Simulation summary

compound; symmetry; case; method; remark; surface energy [J/m²]
SiHfO4; P4/nbm; (100) surface, 7.5 Å film; revPBE; doubtful: it includes the strain energy of another functional's geometry; 0.51
Sr2HfZrN4; C2/m; (010) surface, 8.3 Å film; PET-OMAD-S (machine-learned potential); -; 1.67
Fe2Mn(001) surface; Fmmm; 6.0 Å film; PET-OMat-S (machine-learned potential); -; 2.50
CSi3Sn2(010) surface; Imm2; 5.9 Å film; rSCAN; doubtful: it includes the strain energy of another functional's geometry; 1.03
ordered W0.75Mo0.25(010) surface; Immm; 4.5 Å film; PBE; doubtful: it includes the strain energy of another functional's geometry; 3.18
CuS2Zn(11-20) surface; P3m1; 7.5 Å film; PET-MAD-S 1.6 (machine-learned potential); -; 0.53
orthorhombic PtSi(001) surface; -; 8.9 Å film; PET-OMat-S (machine-learned potential); -; 1.36
Al3As3Ga2P2(11-20) surface; R3m; 4.0 Å film; PBE; doubtful: it includes the strain energy of another functional's geometry; 0.57
Ag2Sr(110) surface; Imma; 6.2 Å film; PBE+D3(BJ); doubtful: it includes the strain energy of another functional's geometry; 0.98
ordered In0.5Ga0.5S(100) surface; Pmn2_1; 7.5 Å film; PBEsol; -; 0.54
cubic CdTe(110) surface; -; 7.0 Å film; PBE; -; 0.22
CoNiRu(010) surface; P2_1/m; 3.8 Å film; PBEsol; -; 2.95
BaCuO3Sr(100) surface; Pmmn; 7.4 Å film; PBE; -; 0.94
In2Ga2AlAs5; Cm; (010) surface, 6.1 Å film; SevenNet-l3i5 (machine-learned potential); -; 0.53
ordered HgS0.5Se0.5(11-20) surface; P3m1; 8.5 Å film; PBEsol; -; 0.16
CGe3Si4(010) surface; Cm; 9.2 Å film; PET-MAD-S 1.6 (machine-learned potential); -; 1.04
Mg3SSeTe(100) surface; Imm2; 4.3 Å film; PET-MAD-S 1.6 (machine-learned potential); doubtful: the cells may differ in a second way, such as a distortion that only some of them made, so their differences needn't come from the stated change; 0.41
MgZnSSe; P3m1; (11-20) surface, 10.0 Å film; PBEsol; -; 0.45
RuNiSi; P-62m; (10-10) surface, 5.8 Å film; PET-OMat-S (machine-learned potential); -; 2.13
Mo2Nb2W(010) surface; Fmm2; 6.8 Å film; PBEsol; doubtful: it includes the strain energy of another functional's geometry; 3.16
In2Sb2SeTe5; Cm; (010) surface, 6.4 Å film; PET-OMat-S (machine-learned potential); -; 0.24
NNb(110) surface; I4_1md; 7.2 Å film; PBE; -; 2.72
Au3K2(100) surface; Immm; 7.3 Å film; PET-MAD-S 1.6 (machine-learned potential); -; 0.43
ordered Hf0.5Ti0.5N(110) surface; P4/mmm; 6.6 Å film; PBEsol; -; 1.54